First-principles data

V_O-Si_Hf in HZO in Pc, No. 7 (O site, CN = 2 Hf + 1 Zr, ⟨d⟩ = 2.11 Å, M = 0 μB (q = +2) and 1 μB (q = +1)) was studied in DD-r2SCAN (remark: one charge is never the lowest (negative U); such values missed their lab check), where its E_em^vert (e⁻ capture, initial q = +2) equals 0.56 eV and its vertical defect-to-conduction-band transition energy, initial charge +1 equals 3.09 eV.